First-principles data

When the reaction Zr* + F* + SiH4(g) → ZrH* + SiH3F(g) at a top Zr atom (originally bonded to already come out onto the surface, 6.4 Å from its site, and has 6 F) on F-covered monoclinic ZrO₂(1̄11), 18.0 F atoms/nm² (1.33 nm² cell of a rebuilt version of the surface) is calculated with r2SCAN+rVV10 (remark: not checked against measurements; includes a rearrangement of the surface; the surface has many rebuilt forms, and lower ones may exist; the surface is metastable, as it has a lower form), the reaction energy of the ligand's uptake is 0.89 eV.

When the reaction Hf* + F* + H(Me2amd)(g) → Hf(Me2amd)* + HF(g) (Me2amd = N,N'-dimethylacetamidinate) at a top Hf atom (originally bonded to 5 F and 1 O) on a-HfO₂ with 6.7 F/nm² (1.19 nm² slab cell) is calculated with r2SCAN+rVV10 (remark: not checked against measurements; one patch of a glass that a learned potential made; the surface is metastable, as it has a lower form), the reaction energy of the ligand's uptake is 0.06 eV.

We ran r2SCAN+rVV10 on the reaction Al* + CO(g) → Al(CO)* at a top Al atom (originally bonded to 5 F) on α-AlF3(11-20) (1.39 nm² cell) (remark: not checked against measurements) and found that its reaction energy of the ligand's uptake is -0.87 eV.

We ran r2SCAN+rVV10 on the reaction Cu(hfac)* + Hhfac(g) → Cu(hfac)2* + 0.5 H2(g) at the added Cu atom (originally bonded to 3 Cu) on Cu(111) + adatom (1.37 nm² slab cell) (remark: not checked against measurements; a state may be metastable; crowded by its periodic images) and found that its reaction energy of the ligand's uptake is -0.94 eV.